{"formula": "Ca₃Cu₃(AsO₄)₄", "sg": "P2₁/c", "xc": "DFT-r2SCAN", "remark": "without LO-TO splitting", "maximum zone-center phonon frequency (no LO-TO splitting) [cm-1]": 914}
{"formula": "K₂Zn₂Be₂Si₃O₁₁", "sg": "Imma", "xc": "DFT-r2SCAN", "electron Fröhlich coupling constant": 2.70, "polaron binding energy E_pol (electron) [meV]": 171, "conduction-band polaron mass [m_0]": 0.93, "mean energy of the longitudinal polar phonons [meV]": 61}
{"formula": "GeVO(PO4)", "sg": "P-1", "xc": "r2SCAN+U and HSE06", "high-frequency dielectric constant": 3.67, "ε_ion": 8.60, "refractive index": 1.91, "birefringence magnitude": 0.088, "normal-incidence reflectivity from ε∞": 0.098, "αe [Å³ per formula unit]": 11.2}
{"formula": "Sr₂NbVO₆", "sg": "C2/m", "xc": "r2SCAN+U", "remark": "without LO-TO splitting", "maximum zone-center phonon frequency (no LO-TO splitting) [cm-1]": 803}
{"formula": "SrCdB2O5", "sg": "C2/c", "case": "at 600 K", "xc": "DFT-r2SCAN", "median mean free path of heat-carrying phonons [nm]": 12, "median heat-carrier speed [km s⁻¹]": 2.5, "median heat-carrier lifetime [ps]": 4.3}
{"formula": "ZrCuGeAs", "sg": "P4/nmm", "xc": "DFT-r2SCAN", "mean Zr on-site force constant [N/m]": 169, "mean Cu on-site force constant [N/m]": 74, "mean Ge on-site force constant [N/m]": 137, "mean As on-site force constant [N/m]": 156}
{"formula": "Ta₄FeP", "sg": "P4/mcc", "xc": "DFT-r2SCAN", "√⟨u_c²⟩ of Ta at 298 K [Å]": 0.061, "root-mean-square displacement of tantalum perpendicular to the c axis at 298 K [Å]": 0.058, "√⟨u_c²⟩ of Fe at 298 K [Å]": 0.063, "root-mean-square displacement of iron perpendicular to the c axis at 298 K [Å]": 0.065, "√⟨u_c²⟩ of P at 298 K [Å]": 0.063, "root-mean-square displacement of phosphorus perpendicular to the c axis at 298 K [Å]": 0.062}
{"formula": "MoOF₃", "sg": "Cm", "xc": "r2SCAN+U+rVV10", "remark": "without LO-TO splitting", "maximum zone-center phonon frequency (no LO-TO splitting) [cm-1]": 891}